DFT results

Q: What does r²SCAN give for an Al self-interstitial in alpha-Al₂O₃ (R-3c) (net spin 0 μB at charge +3 and 1 μB at charge +2) (remark: one charge is never the lowest (negative U); from an extrapolated curve; such barriers missed their lab check, and real ones can be far lower)?
A: The classical capture barrier from the configuration-coordinate curves (electron capture at charge +3) is 0.31 eV, the Marcus capture barrier (electron capture at charge +3) is 0.30 eV and the Marcus capture barrier (hole capture at charge +2) is 0.81 eV.

Task: estimate the DD-PBE0 on HSE06 geometries result for Hg replacing Si in 4H-SiC (4H polytype, charge +1, spin 3/2, on the hexagonal site of Si, about C3v symmetry, nucleus: Si with 4 C at 1.86 to 1.88 Å, 1.86 Å from the atom with the most spin, mean of 3 alike, the lower in isotropic coupling's size of 2 such).
Answer: net spin on the atom (in its Voronoi cell) 0.010 electrons

Task: estimate the GGA-PBEsol result for H grain-boundary diffusion in the (10-13)[1-210] symmetric tilt GB of HCP Ru (remark: the same calculation in r2SCAN missed its lab check).
Answer: activation energy including any defect formation (along [1-210]) 0.50 eV, activation energy including any defect formation (along [30-3-2]) 1.01 eV, activation energy in the easiest direction minus the bulk's -0.08 eV and activation energy in the easiest direction minus the bulk's, plus the segregation energy -0.35 eV

Q: What does r2SCAN+rVV10 give for the etch step CF4(g) → CF3 (on 1 O and 1 Zr) + F (on 2 Zr) (CF4 breaking its C-F bond) on clean m-ZrO₂ (001) surface (1.07 nm² cell) (remark: not checked against measurements; the surface is metastable, as it has a lower form)?
A: The adsorption energy before reaction (negative if bound) is -0.37 eV and the reaction energy (from the separated reactants to the product) is -3.19 eV.

Q: What does r2SCAN+rVV10 give for the reaction Si-O + HBr → Si-Br + H-O of one molecule with one Si-O bond in amorphous Si-O-C network in which 9% of the atoms are C and none are H (model stoichiometry Si₄₂C₁₀O₆₄) (mean over 3 typical bonds) (remark: this method missed its lab check on reaction energies; the glass is a bond-switching model; at some sites the attacked bond doesn't fully break)?
A: The reaction energy (from the free gas and the empty glass, negative if favourable) is 1.32 eV.

Q: What does r²SCAN give for InGaZnO4 (R3m) with Nb on 6.25% of the In sites (7.7×10²⁰ cm⁻³) (crystal with Ga and Zn in separate layers, periodic array of neutral dopants, at the undoped r2SCAN lattice, site symmetry 3m, no spin-orbit coupling) (remark: not checked against measurements; another form is close in energy, and other methods may prefer it; its carriers are neither clearly free nor bound)?
A: The share of the conduction band edge on Nb is 1.6 % and the spin splitting of the conduction band edge (minority minus majority) is 0.020 eV.

Task: estimate the DD-RSH-CAM result for B replacing O in Mg1 O1 (remark: the host's gap may be too wide).
Answer: transition level above valence band (+4/+3) 3.64 eV

Q: What does PBE0-D3(BJ)//ωB97X-D3(BJ) give for the reactant complex of the gas-phase protolysis MoCp2Cl2 + N2H4 → Mo(NH2NH)Cp2Cl + HCl (singlet) (remark: not checked against measurements)?
A: The enthalpy at 298 K relative to the separated reactants is -36.5 kJ/mol.

Task: estimate the ωB97M-V//ωB97X-D3(BJ) result for the reaction of PtCl₂(CO)₂ with HBr to form PtBrCl(CO)₂ and HCl in the gas phase.
Answer: Eckart tunneling factor at the highest transition state (100 °C) 1.3, Eckart tunneling factor at the highest transition state (200 °C) 1.2, Eckart tunneling factor at the highest transition state (300 °C) 1.1 and Eckart tunneling factor at the highest transition state (400 °C) 1.1

Task: estimate the r2SCAN+rVV10 result for SiHCl₃ on GaN(0001) with the top Ga atoms 75% OH- and 25% H₂O-covered (coverage 0.95 per nm², intact) (remark: the slab has an unscreened polarization field; the surface is metastable, as it has a lower form; at best metastable, as a reacted form is lower in r2SCAN+rVV10).
Answer: net Bader charge on the adsorbate 0.01 e and vacuum level shift on adsorption 0.22 eV

Task: estimate the optB86b-vdW on r2SCAN geometries result for interstitial Rh in hexagonal B2 Zr1 (P6/mmm) (remark: not checked against measurements; may not be converged with the cell's size; it pushes an atom of B off its site).
Answer: solution energy (against bulk Rh) 7.45 eV

Q: What does HSE give for an O vacancy holding two H in amorphous In-Ga oxide (In:Ga = 1:1) (mean over sites) (remark: a learned potential made the glass; not checked against measurements)?
A: The lowest single-hop barrier (charge 0, H moves among the metals) is 1.05 eV.